First-principles data

Formula, System, Functional, Remark, Result
gas-phase dissociative ionization e⁻ + WCl5(NMe3) → WCl5⁺ + NMe3 + 2 e⁻, -, B2GP-PLYP-D3(BJ)//ωB97X-D3(BJ), not checked against measurements, thermochemical threshold energy at 0 K 9.63 eV
amorphous indium-zinc oxide (1:1 In:Zn), "In atom (bonded to 5 O; 3.93 Å from the defect) at interstitial H (charge -1; as H on metal; nearest metals In at 1.8 Å, Zn at 2.6 Å, In at 3.1 Å, Zn at 3.1 Å and Zn at 3.1 Å)", r²SCAN, "not checked against measurements; a learned potential made the glass; usually not the lowest form at this charge; without the cell's charged background, about 0.2 eV higher per unit of positive charge; with the core hole its sign may differ", initial-state In 1s binding-energy shift (relative to its element's mean in the defect-free film) -0.29 eV; initial-state In 1s binding-energy shift (relative to the same atom without the defect) -0.10 eV
amorphous indium-gallium oxide (2:1 In:Ga), "O atom (bonded to 1 In and 2 Ga; 2.28 Å from the defect) at interstitial H (charge -1; as a hydroxyl; nearest metals In at 2.5 Å, In at 2.6 Å, In at 2.7 Å, Ga at 2.8 Å and Ga at 3.1 Å)", LAK on r2SCAN geometries, "such values missed their lab check; a learned potential made the glass; metals trap two of the electrons, and in HSE06 such forms are almost never as stable as charge +1; includes a lasting rearrangement of the glass", quadrupole coupling C_Q of ¹⁷O 5.24 MHz
amorphous In-Ga-Zn-O (In:Ga:Zn = 2:3:1), "O atom (bonded to 2 In and 2 Ga; 2.87 Å from the defect) at interstitial H (charge -1; as a hydroxyl; nearest metals Zn at 2.2 Å, In at 2.4 Å, In at 2.6 Å, In at 2.8 Å and Ga at 3.3 Å)", r²SCAN, "not checked against measurements; a learned potential made the glass; metals trap two of the electrons, and in HSE06 such forms are almost never as stable as charge +1; without the cell's charged background, about 0.2 eV higher per unit of positive charge; with the core hole its sign may differ", initial-state O 1s binding-energy shift (relative to its element's mean in the defect-free film) 0.11 eV; initial-state O 1s binding-energy shift (relative to the same atom without the defect) -0.10 eV
"Pt(111)-(2×2)-O (θ = 1/4, fcc sites)", "O atom (in C2H3O; bonded to C, and to Pt of the surface) of reacted acetic acid (split into C2H3O (on O and Pt) and OH (on Pt)), coverage 0.94 per nm²", r2SCAN+rVV10, other products may be lower, bond length O-C 1.27 Å; bond length O-Pt (to the surface) 2.07 Å; height above the adsorbate-free surface's top heavy atom 0.9 Å
anatase-phase TiO2 in which 1 La and 1 V replace Ti atoms in a cell of 16 formula units, "lowest arrangement found, stress-free, space group P1, the ideal anatase cell's axes a ≤ b", LDA, "not checked against measurements; the cell is polar, so this may be a frozen ferroelectric's response; includes local shifts around the defects", ionic polarization from formal charges 8.5 μC/cm²
elementary step MoO2Br2* → MoO2Br* + Br* on tetragonal MoSi2(112) (Si termination) with N(CH3)2 pre-adsorbed at 4.0 per nm², 1.24 nm² cell, RPBE//rev-vdW-DF2, "the surface itself rearranges; the saddle has no imaginary mode on a rigid slab; the reactant is unbound in this method, so this means little", activation barrier from the adsorbed reactant 0.29 eV
the reaction Rh(MeCp)(chd)* → Rh(cyclo[C(CH2)CHCHCHCH])(chd)* + H* on Rh(111) precovered with 7.6 CO per nm², "1.57 nm² cell, chd: 1,3-cyclohexadiene", harmonic transition-state theory on r2SCAN+rVV10//rev-vdW-DF2, "the same calculation in rev-vdW-DF2 missed its lab check on clean surfaces' barriers; any barrier to entering the layer is left out; the slab's lower magnetic state isn't used; may be too fast, as any rise to the separated fragments isn't counted", "log10 of the reaction probability per collision from the gas (300 °C, if the layer doesn't block it) 0.0"